According to r2SCAN, Pd<sub>2</sub>InSb in P-6m2, No. 187 has a Re(ε) at 633 nm of -2.5 and an ε<sub>2</sub> at 633 nm of 14.

At the r2SCAN level, Pt2Cu in Cmcm shows an average volume per atom of 14.2 A^3/atom.

According to r2SCAN, BaCoAl4 in Pmma has an unscreened Drude plasma frequency ħω_p of 3.11 eV, an unscreened plasma energy (minimum over polarisation directions) of 2.61 eV, an energy of the lowest plasmon mode of 12.44 eV, a percentage of solar radiation absorbed by an opaque slab of 48 %, a T<sub>vis</sub> of a 10 nm film of 23 % and an energy width ΔE of the hyperbolic window of 0.00 eV.

At the r2SCAN level, La<sub>2</sub>Ir<sub>4</sub>Ga<sub>3</sub>Sn in P-4m2, No. 115 shows a mean La Bader volume of 20.8 Å³, a mean Ir Bader volume of 24.0 Å³, a mean Ga Bader volume of 13.6 Å³ and a mean Sn Bader volume of 18.4 Å³.

At the r2SCAN level, Li2CdGeS4 in Pmn21 shows an electric field gradient V<sub>zz</sub> at Li of 0.037 ×10²¹ V/m², a Li-site field-gradient asymmetry parameter of 0.83, an unsigned quadrupole coupling constant (QCC) of Li of 0.036 MHz, a highest NQR transition frequency for Li of 0.020 MHz, an electric field gradient V<sub>zz</sub> at Cd of 2.27 ×10²¹ V/m² and a Cd-site field-gradient asymmetry parameter of 0.02.

According to r2SCAN, CeRuSiH in P4/nmm has an electric field gradient V<sub>zz</sub> at H of -0.08 ×10²¹ V/m², a H-site field-gradient asymmetry parameter of 0.00, an unsigned quadrupole coupling constant (QCC) of H of 0.0054 MHz and a highest NQR transition frequency for H of 0.004 MHz.

At the r2SCAN level, HfNb2N in P4/nmm shows a first-neighbor distance r(Hf–N) of 2.17 Å, a first-neighbor distance r(Nb–N) of 2.17 Å and a shortest Nb–Nb bond length of 2.80 Å.

According to r2SCAN+U, BiCu3Mn4O12 in Im-3 has a Cu-projected spin moment magnitude from a calculation with spin-orbit coupling of 0.65 Bohr magnetons, a Mn-projected spin moment magnitude from a calculation with spin-orbit coupling of 2.91 Bohr magnetons and a net spin moment with SOC of 10.00 μB per formula unit.

At the r2SCAN level, Rh<sub>4</sub>Sn<sub>3</sub>Bi in Pm, No. 6 shows an unscreened Drude plasma frequency ħω_p of 4.62 eV, an unscreened plasma energy (minimum over polarisation directions) of 2.84 eV, an energy of the lowest plasmon mode of 15.43 eV, a plasmonic quality factor −ε<sub>1</sub>/ε<sub>2</sub> at 633 nm of 0.08, a percentage of solar radiation absorbed by an opaque slab of 44 % and a T<sub>vis</sub> of a 10 nm film of 29 %.

According to r2SCAN+rVV10, SnP2Se3S3 in R3 has a ΔH<sub>f</sub> of -0.30 eV per atom.

At the r2SCAN+rVV10 level, BaSn<sub>2</sub>Bi in Cmcm, No. 63 shows a CIE L* of 85, a colour parameter a* of 0.00, a b* coordinate in CIELAB colour space of 8 and a colour coordinate C* (CIELAB) of 8.

According to r2SCAN+rVV10, BaCaZnSb<sub>2</sub> in Cmc2<sub>1</sub>, No. 36 has a bandgap pressure coefficient α<sub>P</sub> of -58.1 meV/GPa, a calculated derivative of the band gap with respect to ln V of 2.33 eV, a calculated derivative of the smallest direct gap with respect to ln V of 2.57 eV and a bulk modulus of 40.0 GPa.